Computed values

zincblende ZnSe in F-43m, selenium self-interstitial (Se_i), total magnetic moment 1 μB for q = +1 and 0 μB for q = 0 by HISS (remark: such values missed their lab check) => 0 K emission peak width (FWHM) for capture of a CBM electron by the +1 charge state 0.21 eV
β-Si3N4(0001) terminated with 6.0 NH2 and 6.0 NH groups per nm², reaction N-H* + AlMeCl2 → N-AlCl2* + CH4 (first ligand exchange), simulation box cross-sectional area: 1.50 nm2 by HSE06-D3(BJ)//r²SCAN+rVV10 (remark: not checked against measurements) => pre-reaction adsorption energy (negative = energetically favorable) -2.21 eV, reaction energy from separated reactants to separated products -1.39 eV, overall reaction energy at the most favourable site found (isolated reactants → isolated products) -2.61 eV, energy of the adsorbed products relative to the separated reactants, prior to desorption -1.58 eV, volatile by-product desorption energy 0.19 eV
hydroxylated (001) surface of anatase TiO2 with 4.7 terminal OH groups per nm², surface O atom (bonded to 2 Ti, and to Si of the adsorbate; 1.1 Å below the adsorbate-free surface's top heavy atom) beside intact adsorbed SiF4, surface coverage 0.78 nm⁻² by r²SCAN on r²SCAN+rVV10 geometries (remark: the real surface's full reconstruction is left out) => atoms-in-molecules (AIM) charge on O in the ground state -1.40 e, net Bader charge of the core-ionized oxygen atom, core-hole charge included -0.84 e
hexagonal WC in P-6m2, vacancy-mediated yttrium diffusion, W sublattice, paired with V_W, rich limits at the elemental references or the onset of spontaneous vacancy formation, other compounds not considered by RPBE on r²SCAN geometries (remark: the same calculation in r2SCAN missed its lab check; may not be converged with the cell's size; diffusion in real samples may be far faster) => activation energy of diffusion with equilibrium vacancies, W-rich 8.83 eV, activation energy of diffusion with equilibrium vacancies, C-rich 8.42 eV
amorphous ternary oxide containing indium and zinc in a mole ratio of 5 to 1, O atom (bonded to 3 In and 1 Zn; 2.79 Å from the defect) at interstitial H (charge +1; as a hydroxyl; nearest metals In at 2.6 Å, In at 2.7 Å, In at 2.8 Å, In at 2.9 Å and In at 3.1 Å) by r²SCAN (remark: not checked against measurements; a learned potential made the glass; without the cell's charged background, about 0.2 eV higher per unit of positive charge; with the core hole its sign may differ) => initial-state contribution to the O 1s binding energy shift from the average over O atoms in the defect-free film -0.22 eV, initial-state oxygen 1s core-electron binding energy minus that of the same atom without the defect -0.03 eV
GaSb-I, gallium monovacancy neighboring hydrogen in an interstitial position (V_Ga–H_i), charge -2, C3v symmetry, local vibrational mode: the highest of 2, mainly a stretch of Sb-H by r²SCAN => harmonic frequency ω 1913 cm^-1, vibrational wavenumber in the harmonic approximation using a cell with 64 sites and a single k point 1868 cm^-1, harmonic wavenumber with deuterium substituted for the hydrogen atom of the defect 1359 cm^-1
Ta–O bond cleavage in TaO(OH)2-OTaO(OH)2 (a cluster model of Ta2O5) by OH⁻ in aqueous solution, 1 extra explicit H2O, 1 M etchant, hydrolysis by LC-ωPBE-D3(BJ)/SMD//B3LYP-D4 (remark: this method missed its lab check; the change with temperature is unreliable; the metal has fewer neighbors than in many solids, so may react far more easily than its film; the metal may hold too few waters; with so few waters the barrier may be far off; ωB97M-V's barriers on metals are below measured ones; forms with a further bridge, which can be much lower, were left out) => log₁₀(k_TST/s⁻¹) per bond (80 °C, [etchant] = 1 M) 5.5
gas-phase silylation Ti(N(CH3)2)2Cl2 + Si2H6 → Ti(N(CH3)2)2(SiH3)Cl + SiH3Cl by ωB97M-V//ωB97X-D3(BJ) (remark: not checked against measurements) => reaction enthalpy ΔHr (298 K) 82.6 kJ mol⁻¹, Gibbs free energy change for the reaction at 100 °C and 1 bar 81.2 kJ mol⁻¹, Gibbs free energy change for the reaction at 200 °C and 1 bar 81.3 kJ mol⁻¹, Gibbs free energy change for the reaction at 300 °C and 1 bar 81.5 kJ mol⁻¹, Gibbs free energy change for the reaction at 400 °C and 1 bar 81.8 kJ mol⁻¹
w-AlN, germanium-for-aluminum substitution neighboring a hafnium-for-aluminum substitution (Ge_Al–Hf_Al), charge +1, spin 1/2, about C1 symmetry, nucleus: Al with 4 N at 1.88 to 1.90 Å, 5.3 Å from the atom with the most spin by DD-PBE0 on HSE06 geometries (remark: this charge is never the stable one) => ²⁷Al quadrupolar coupling constant 2.53 MHz, atomic spin population (Voronoi partitioning) 0.005 electrons
In_Cd-doped wurtzite CdSe (P63mc, 6.25% of Cd sites, 1.1×10²¹ cm⁻³), non-SOC calculation, ordered array of charge-neutral dopants, undoped r2SCAN+rVV10 cell parameters by r²SCAN (remark: not checked against measurements) => shift of the lowest split CBM level upon doping -0.212 eV, unfolded spectral weight of the lowest component of the split conduction band minimum 92 %, doping-induced shift of the second-lowest level of the split conduction band edge 0.936 eV, Bloch spectral weight of the next-to-lowest level of the split CB edge 7 %
In2O3 (amorphous), O atom (bonded to 4 In; to 3 In without the defect; 2.53 Å from the defect) at interstitial H (charge -1; as H on metal; nearest metals In at 1.7 Å, In at 3.1 Å, In at 3.1 Å, In at 3.2 Å and In at 3.5 Å) by LAK on r²SCAN geometries (remark: such values missed their lab check; a learned potential made the glass; usually not the lowest form at this charge; includes a lasting rearrangement of the glass) => ¹⁷O quadrupole coupling C_Q (eQV_zz/h) 1.58 MHz
cuprite (Cu2O), silver in an interstitial position (Ag_i) by r²SCAN with HSE06 band edges (remark: a lower state may be missing; a further charge may be stable) => most positive stable charge state 1 e, q_min (lowest stable charge state) 0.00 e
MgZnO2 (Pmc21) with Mo on 6.25% of the Mg sites (1.3×10²¹ cm⁻³), ordered alloy, periodic array of neutral dopants, at the undoped r2SCAN lattice, lowest competing form, site symmetry m by r²SCAN (remark: not checked against measurements) => energy relative to the favoured configuration with site symmetry 1 0.07 eV, ⟨dNN⟩ around Mo 2.124 Å, smallest interatomic separation between Mo and its nearest neighbors (NN) 2.072 Å, longest Mo nearest-neighbor bond length 2.271 Å, magnitude of the Mo off-centring from the lattice site 0.31 Å, supercell magnetic moment per dopant atom 3.92 μB
reaction Ir(EtCp)(cod)* + O* → Ir(EtCp)* + cyclo[CH(O)CH2CH2CHCHCH2CH2CH]* on Ir(211) precovered with 7.7 O per nm², 1.82 nm² cell, cod: 1,5-cyclooctadiene by harmonic transition-state theory on r²SCAN+rVV10//rev-vdW-DF2 (remark: the same calculation in rev-vdW-DF2 missed its lab check on clean surfaces' barriers; the path may rise further; only an estimate, as no saddle converged; may be too fast, as any rise to the separated fragments isn't counted; further bonds break past the saddle) => lg(kf/s⁻¹) at 200 °C, site-normalised, unit coverages -18.7, lg(kf/s⁻¹) at 300 °C, site-normalised, unit coverages -12.8, lg(kf/s⁻¹) at 400 °C, site-normalised, unit coverages -8.6
protonolysis reaction SiH2I2(g) + HBr(g) → SiHBrI2(g) + H2(g) by transition-state theory with Eckart tunneling on r²SCAN-D4//ωB97X-D3(BJ) (remark: the same calculation in ωB97M-V missed its lab check on rates) => log10 rate constant (cm3 molecule-1 s-1, 100 °C, high-P limit) -31.5, log10 rate constant (cm3 molecule-1 s-1, 200 °C, high-P limit) -27.6, log10 rate constant (cm3 molecule-1 s-1, 300 °C, high-P limit) -25.0, log10 rate constant (cm3 molecule-1 s-1, 400 °C, high-P limit) -23.1
reaction Ni(dmap)2* → Ni(CH3N(CH3)CH2C(CH3)O)(dmap)* + H* on Al-terminated NiAl(100), dmap: 1-dimethylamino-2-propoxide by rev-vdW-DF2 (remark: the barrier may be too low, as DFT didn't follow the whole path) => C-H separation at the saddle point for the dissociating bond 1.96 Å, modulus of the imaginary harmonic frequency of the transition structure on a rigid slab 531 cm^-1, total net Bader charge of the adsorbed species in the TS geometry -3.38 e, zero-point energy correction to the forward activation energy -0.23 eV
W(NtBu)2(NMe2)2 adsorbed on a free monolayer of WSe2, molecular adsorption, coverage 0.66 nm⁻² by HSE06-D3//r²SCAN+rVV10 (remark: not checked against measurements) => adsorption energy (negative if bound) -1.30 eV
ligand-exchange pathway from SnCl2 + BBr3 to SnBrCl + BBr2Cl in the gas phase by CCSD(T)//ωB97X-D3(BJ) (remark: not checked against measurements; its basis overbinds saddles with such heavy atoms, so the barrier is probably too low) => TS enthalpy at 298 K relative to separated reactants (singlet pathway, step 2 of 2) -29.6 kJ mol⁻¹
splitting of surface-bound CH3I into surface-bound CH3 and one iodine adatom on the molybdenum/silicon-terminated (110) face of tetragonal MoSi2 by rev-vdW-DF2 (remark: this method missed its lab check) => barrier height from the adsorbed reactant to the transition state 0.66 eV, apparent activation barrier, referenced to the gas-phase reactant -0.39 eV
V_O defect in the interface region of SiO2 on Si(001), 0.0 Å into the Si from interface 1, total charge 0, reaction: Si-Si + NH3 → Si-NH2 + H-Si by HSE (remark: one path at one site in one model; the bonds that change differ from those named; may include a change elsewhere in the stack; not checked against measurements) => reaction energy 0.58 eV
cubic W in Im-3m, randomly distributed substitutional Cu on W sites, N_defects/N_sites = 3.0/100 by LDA on PBEsol geometries => N(EF) 0.48 states/(eV atom)
monoclinic HfO2, lanthanum-for-hafnium substitution neighboring lithium in an interstitial position (La_Hf–Li_i), net charge 0 e by r²SCAN (remark: such values missed their lab check) => initial-state ΔBE(O 1s) vs. defect-free crystal (single atom at r = 1.0 Å from defect center) -0.11 eV, initial-state ΔBE(O 1s) vs. defect-free crystal (single atom at r = 2.2 Å from defect center) 0.06 eV, initial-state ΔBE(O 1s) vs. defect-free crystal (single atom at r = 2.3 Å from defect center) -0.14 eV, initial-state O 1s core-level binding-energy shift relative to the perfect crystal (single atom 2.6 Å from the defect center, lower value of the 2 inequivalent sites at that distance) -0.25 eV, initial-state O 1s core-level binding energy shift relative to the pristine crystal for an atom 2.6 Å from the defect center (higher value of 2 inequivalent site types at that distance) 0.03 eV, initial-state ΔBE(O 1s) vs. defect-free crystal (single atom at r = 2.9 Å from defect center) -0.21 eV
gas-phase dissociative electron attachment e⁻ + GeMe3(dmp) → GeMe3⁻ + dmp, dmp: 3-dimethylaminopropyl by PBE0-D3(BJ)//ωB97X-D3(BJ) (remark: not checked against measurements) => 0 K thermochemical limit for the reaction 2.10 eV
ruthenium substituted for silicon at the (011) twin boundary in MnP-structured NiSi, 1.51 at/nm² of solute by r²SCAN + Landauer transport (remark: this method missed its lab check on pure metals' clean boundaries; may not be converged) => ΔRA relative to the clean boundary 0.66 fΩ m², specific resistance 2.50 fΩ m², mean reflection coefficient for electrons 58.4 %, Landauer conductance per unit area 0.2341 ×10¹⁵ S/m²
Si-I, gallium substitutional neighboring a selenium substitutional (Ga_Si–Se_Si), energetically preferred configuration in each charge state by HSE => (+/0) level relative to the valence band maximum 0.95 eV, shift per unit pressure of the (+1/0) defect level measured from the valence band edge, ET − EV -6 meV/GPa, pressure coefficient of the energy separation from the (+1/0) level up to the CBM -12 meV/GPa
diamond-cubic Ge in Fd-3m, Si on Ge's site next to interstitial F, at the measured lattice, charge +1, C1 symmetry, atom: the defect's Si, with 1 F and 3 Ge as neighbours by r²SCAN => Einstein frequency along the stiffest axis (all other atoms fixed) 446 cm^-1, Einstein-oscillator wavenumber ν̃_E for one atom vibrating along its second-stiffest axis in an otherwise rigid lattice 376 cm^-1, Einstein-oscillator wavenumber ν̃_E for one atom vibrating along its axis of smallest force constant in an otherwise rigid lattice 372 cm^-1
h-BN in P63/mmc, Si on B's site next to a vacancy of B, at the measured lattice, charge -3, spin 1/2, about C1 symmetry, nucleus: B with 3 N at 1.42 to 1.47 Å, 3.23 Å from the atom with the most spin by PBEsol on HSE06 geometries => isotropic ¹¹B hyperfine coupling constant -0.10 MHz, axial part b of the boron-11 hyperfine tensor (where A∥ = a + 2b) 1.17 MHz, ¹¹B nuclear quadrupole coupling eQV_zz/h 3.28 MHz, atomic spin population (Voronoi partitioning) 0.044 electrons
an O vacancy near the interface of HfO2 on Ga-terminated GaAs(001), 4.4 Å into the amorphous HfO2 from interface 2, the lower cation-terminated (001) face of GaAs against HfO2, at a site bonded to 3 Hf by HSE (remark: one site in one model; one charge is only metastable; a lower structure may be missing; this method missed its lab check) => (+2/+1) charge transition level above the VBM of GaAs 1.58 eV, depth of the (+2/+1) level below the GaAs conduction band minimum -0.33 eV, +2/+1 trap level above the valence band edge of amorphous HfO2 3.75 eV, CTL (+2/+1) depth below the a-HfO2 CBM 1.81 eV
the aqueous cleavage of the Ge-H bond of GeH2(SiH3)-H (a cluster model of SiGe) by OH⁻ with N(CH3)4⁺, 3 further explicit waters, etchant at 1 mol/L, its parts already together, an alternative to the lowest path found, associative path by ωB97M-V/SMD//B3LYP-D4 (remark: this method missed its lab check; ωB97M-V's barriers for Ge and SiGe are far above those from measured etch rates) => ΔG‡(25 °C, largest rise from reactants or any earlier minimum) 120.8 kJ mol⁻¹
amorphous 3:1:2 indium-gallium-zinc oxide, Zn atom (bonded to 3 O; to 4 O without the defect; 1.80 Å from the defect) at an O vacancy (charge 0; the missing O was bonded to 1 In and 2 Zn; nearest metals Zn at 1.7 Å, Zn at 1.8 Å, In at 1.8 Å, In at 3.2 Å and Ga at 3.5 Å) by r²SCAN (remark: not checked against measurements; a learned potential made the glass; with the core hole its sign may differ) => initial-state contribution to the Zn 1s binding energy shift from the average over Zn atoms in the defect-free film 1.06 eV, initial-state zinc 1s core-electron binding energy minus that of the same atom without the defect 1.04 eV
otherwise clean GaN(10-10) surface, reaction B(C2H5)3(g) + NH2* → NH(B(C2H5)2)* + C2H6(g) (exchange with a surface group; the two bonds swap partners) at a surface Ga atom, H on an adjacent N, 1.32 nm² surface cell by transition-state theory on ωB97M-V//r²SCAN+rVV10 (remark: not checked against measurements) => common logarithm of the rate constant in s⁻¹ for going from an intermediate over the barrier at 700 °C 6.6, common logarithm of the rate constant in s⁻¹ for going from an intermediate over the barrier at 900 °C 7.7, common logarithm of the rate constant in s⁻¹ for going from an intermediate over the barrier at 1100 °C 8.5
amorphous organosilicate dielectric (SiCOH) containing one -CH3 group per silicon atom (simulated as Si22C22O33H66), reaction Si-O + H2S → Si-SH + H-O of one molecule with one Si-O bond, single typical site: bond length 1.61 Å, Si under attack with 3 O and 1 C neighbors, departing O with 2 Si neighbors and a bond angle of 149° by r²SCAN on r²SCAN+rVV10 geometries (remark: the same calculation in r2SCAN+rVV10 missed its lab check on reaction energies; the glass is a bond-switching model) => overall reaction energy from the free gas molecule and guest-free glass to the product (negative if downhill) 1.28 eV